First-principles data

transition-state theory on optB88-vdW//r²SCAN+rVV10 predicts that HfCl4 adsorbed on a full inhibitor layer of aniline (bound by aniline → C6H6N* + ½ H2; 4.0 per nm²) on Ru(0001), with a quarter layer of O in hcp hollows (2×2) (1.76 nm² cell) (remark: not checked against measurements; with estimated vibrations) has a log10 of the first-order rate constant for molecular desorption in s⁻¹ at 150 °C of 11.8 and a log10 of the first-order rate constant for molecular desorption in s⁻¹ at 250 °C of 12.8.

transition-state theory on r²SCAN+rVV10 gives the reaction MoCl5 → MoCl4* + Cl* at a full inhibitor layer of pentanenitrile (bound by BuCN → C5H8N* + ½ H2; 2.8 per nm²), less one molecule per cell, on bare TiN(100) (1.78 nm² cell, gas at 10 Pa) (remark: not checked against measurements; an unconfirmed saddle; its electronic state is in doubt; with estimated vibrations) an activation energy for reaction out of the adsorbed state from the Arrhenius equation at 400 °C of 0.51 eV, a log10 A (s⁻¹), reaction from the adsorbed state, 400 °C of 13.2, a log10 of the rate constant from the adsorbed state in s⁻¹ at 400 °C of 9.4, a log10(k_rev/s⁻¹) at 400 °C of 8.4 and a log10(r_fwd / s⁻¹) per site at 400 °C, reverse reaction neglected of 4.1.

transition-state theory on rev-vdW-DF2//r²SCAN+rVV10 gives MoF6 adsorbed on a full inhibitor layer of butanethiol (bound by BuSH → C4H9S* + ½ H2; 6.1 per nm²) on clean W(110) (surface cell area 1.48 nm²) (remark: not checked against measurements; each molecule is taken to wait as the bound ion; the adsorbed precursor is ionized, so this holds only at about one per cell; with estimated vibrations) an Arrhenius activation energy for molecular desorption (400 °C) of 1.20 eV, a log10 of the first-order rate constant for molecular desorption in s⁻¹ at 250 °C of 3.8, a log10 of the first-order rate constant for molecular desorption in s⁻¹ at 400 °C of 6.4 and a log10 of the first-order rate constant for molecular desorption in s⁻¹ at 550 °C of 8.0.

transition-state theory on r²SCAN+rVV10 predicts that the reaction O-H* + Ni(dmap)2 → O-Ni(dmap)* + Hdmap (Ni(dmap)2 = bis(1-dimethylamino-2-propoxo)nickel) on a-SiO2 with an OH site density of 4.1 sites/nm² (1.45 nm² periodic slab, gas held at 10 Pa) (remark: not checked against measurements; one patch of a glass that a learned potential made; the slab has a lower form; with estimated vibrations) has an E_a,des of the gaseous product at 250 °C (Arrhenius) of 1.47 eV, a log10(ν_des / s⁻¹) of the gaseous product at 250 °C of 19.8 and a log10 of the desorption rate constant of the gaseous product in s⁻¹ at 250 °C of 5.7.

r²SCAN+rVV10 predicts that the reaction RuO4 → RuO3* + O* on clean Cu(110) (surface cell area 1.08 nm²) (remark: not checked against measurements) has a ΔE, separated reactants → adsorbed products, annealed surface of -4.88 eV.

transition-state theory on r²SCAN+rVV10 gives the reaction AlCl3 → AlCl3* (between the inhibitors) at a full inhibitor layer of butanethiol (bound by BuSH → C4H9S* + ½ H2; 5.9 per nm²), less one molecule per cell, on clean Mo(110) (1.54 nm² periodic slab, gas held at 10 Pa) (remark: not checked against measurements; from a constrained structure, not a true saddle; the top may be a constrained point on the way into the layer; with estimated vibrations) a log10 of the net rate per site in s⁻¹ at 150 °C, ignoring competing reactions of -0.5, a log10 of the net rate per site in s⁻¹ at 250 °C, ignoring competing reactions of -0.4 and a log10 of the net rate per site in s⁻¹ at 350 °C, ignoring competing reactions of -0.3.

r²SCAN+rVV10 predicts that the reaction Mo(C6H6)* + H2 → Mo(H2)* + C6H6 (with the co-reactant's H-H bond parted) on amorphous TiO2 (4.1 OH/nm²) after the reaction Mo(C6H6)2 → Mo(C6H6)* + C6H6 (surface cell area 1.46 nm²) (remark: one patch of a glass that a learned potential made; the precursor's own reaction is doubtful) has a d_TS(Mo–H) of the bond formed in the reaction of 1.68 Å, a smallest of the 6 scissile molybdenum–carbon bond distances at the transition state of 2.38 Å, a longest molybdenum–carbon distance in the transition state among the 6 such bonds broken in the reaction of 2.67 Å, a lower bound on the imaginary frequency of the transition state of 112 1/cm and a ZPE(TS) − ZPE(separated reactants) of 0.14 eV.

transition-state theory on ωB97M-V//r²SCAN+rVV10 gives the reaction Mo(CO)6 → Mo(CO)5* + CO at a full inhibitor layer of octylphosphonic acid (bound by OctPO3H2 + NH2* → PC8H18O3* + NH3; 4.3 per nm²) on a-Si3N4 surface bearing 4.3 NH2 groups and 4.3 NH groups per nm² (1.16 nm² periodic slab, gas held at 10 Pa) (remark: not checked against measurements; from a constrained structure, not a true saddle; its edge-sharing tetrahedra may be unusually reactive; one patch of a glass that a learned potential made; other bonds change too; the slab has a lower form; with estimated vibrations) a log10 of the rate constant from the adsorbed state in s⁻¹ at 250 °C of -67.4.

ωB97M-V//r²SCAN+rVV10 gives the reaction Si(nPr)(OMe)3 → Si(nPr)(OMe)2* + OMe* (Si(nPr)(OMe)3 = trimethoxy(propyl)silane) on amorphous WO3 with 4.1 OH per nm² (a model of tungsten's native oxide) (1.46 nm² cell) (remark: r2SCAN+rVV10 missed its lab check on barriers; a higher saddle may lie on the way; an unconfirmed saddle; one patch of a glass that a learned potential made) an activation energy from the adsorbed state of 1.10 eV and a transition-state energy relative to the separated reactants of -0.16 eV.

ωB97M-V//r²SCAN+rVV10 predicts that the reaction O-H* + HfCpCl3 → O-Hf(C5H5)Cl2* + HCl (HfCpCl3 = trichloro(cyclopentadienyl)hafnium) at a full inhibitor layer of aniline (bound by aniline + OH* → C6H6N* + H2O; 4.2 per nm²) on a-HfO2 with an OH site density of 6.7 sites/nm² (surface cell area 1.19 nm²) (remark: not checked against measurements; a higher saddle may lie on the way; from a constrained structure, not a true saddle; one patch of a glass that a learned potential made; the products lie above the transition state) has a transition-state energy relative to the separated reactants of 1.65 eV and a shift of the transition-state energy by the inhibitor, inhibited less uninhibited surface, each at its best site of 2.81 eV.

optB88-vdW//r²SCAN+rVV10 gives the reaction Ge-H* + MoO2Cl2 → Ge-MoO2Cl* + HCl on Si-OH/Ge-H-terminated Si0.5Ge0.5(100), every dimer having OH on its Si and H on its Ge, on alternate sides of the row (surface cell area 1.22 nm²) (remark: r2SCAN+rVV10 missed its lab check on barriers; a lower path may exist; a lower, reacted state exists; one random arrangement of the alloy) an activation energy from the adsorbed state of 1.12 eV.

transition-state theory on r²SCAN+rVV10 predicts that H2O adsorbed on a full inhibitor layer of butanal (bound by butanal → C4H7O* + H*; 3.8 per nm²) on bare C54 TiSi2(001) surface (1.57 nm² periodic slab, gas held at 10 Pa) (remark: this method missed its lab check on layers' densities and losses; the slab has a lower form) has a common logarithm of the fraction of sites occupied by the intact molecule at equilibrium at 250 °C, disregarding reactions of -5.8.

optB88-vdW//r²SCAN+rVV10 gives the reaction O-H* + MoO2Cl2 → O-MoO2Cl* + HCl at a full inhibitor layer of trimethoxy(phenyl)silane (bound by SiPh(OMe)3 + H* → SiC8H11O2* + CH4O; 1.8 per nm²), less one molecule per cell, on a-Al2O3 with an OH site density of 7.2 sites/nm² (surface cell area 1.11 nm²) (remark: not checked against measurements; one patch of a glass that a learned potential made; the slab has a lower form) a ΔE, separated reactants → adsorbed products of -1.14 eV and an overall energy change of reaction from isolated reactants to isolated products of -0.81 eV.

transition-state theory on r²SCAN+rVV10 predicts that the reaction MoO2Cl2 → MoO2Cl* + Cl* at a full inhibitor layer of aniline (bound by aniline → C6H6N* + ½ H2; 3.9 per nm²), less one molecule per cell, on bare cubic TaN(100), distorted (1.54 nm² cell, gas at 10 Pa) (remark: not checked against measurements; from a constrained structure, not a true saddle; its electronic state is in doubt; the ideal slab's distortion is peculiar to this cell; with estimated vibrations) has an activation energy for reaction out of the adsorbed state from the Arrhenius equation at 400 °C of 0.90 eV, a log10 A (s⁻¹), reaction from the adsorbed state, 400 °C of 13.2, a log10 of the rate constant from the adsorbed state in s⁻¹ at 400 °C of 6.5, a log10(k_rev/s⁻¹) at 400 °C of 0.8 and a log10 of the probability of reaction per gas-surface collision at 400 °C of 0.0.